Computed values

## amorphous gallium zinc oxide with an atomic Ga:Zn ratio of 1:1, Zn atom (bonded to 4 O; 3.58 Å from the defect) at interstitial H (charge -1; as H on metal; nearest metals Zn at 1.6 Å, Zn at 1.8 Å, Ga at 2.8 Å, Zn at 2.9 Å and Zn at 2.9 Å)
r²SCAN results
remark: not checked against measurements; a learned potential made the glass; usually not the lowest form at this charge; without the cell's charged background, about 0.2 eV higher per unit of positive charge; with the core hole its sign may differ
initial-state Zn 1s binding energy relative to the average for zinc in the defect-free film: 0.08 eV
initial-state Zn 1s core-level shift (CLS) from the same atom's binding energy in the pristine structure: -0.03 eV